3C-silicon carbide [F-43m], substitutional palladium impurity at the carbon site (Pd_{C}), defect charge +2, concentration 1e20 cm⁻³, carrier-phonon scattering not included by HSE06 (partly with r2SCAN force constants) + T-matrix and Boltzmann transport (remark: the same calculation in r2SCAN missed its lab check on dopants that give free carriers; the defect's scattering is probably a little low; from a small supercell, whose images affect the defect strongly) -> average inverse phonon lifetime due to defects at 2 THz 110 ns⁻¹, average inverse phonon lifetime due to defects at 3 THz 14 ns⁻¹, average inverse phonon lifetime due to defects at 4 THz 11 ns⁻¹, average inverse phonon lifetime due to defects at 6 THz 31 ns⁻¹, average inverse phonon lifetime due to defects at 8 THz 100 ns⁻¹, average inverse phonon lifetime due to defects at 12 THz 130 ns⁻¹